Simulation summary

Formula; Space group; Method; Shear modulus G [GPa]; Young's modulus [GPa]; Poisson's coefficient ν; Calculated density [g/cc]; Bulk modulus [GPa]; Universal anisotropic index
monoclinic Ta8NbW2; C2/m, monoclinic; r²SCAN; 70.3; 190; 0.35; 16.4; 216; 0.02
tetragonal RuIrPdPt; P4mm, tetragonal; r²SCAN; 138; 355; 0.29; 17.1; 279; 0.21
hexagonal TiMn6Si6; P6/mmm, hexagonal; r²SCAN; 131; 313; 0.20; 5.51; 172; 0.08
tetragonal Mg2ZrCo; P4mm, tetragonal; r²SCAN; 46.1; 111; 0.21; 4.29; 61.9; 0.40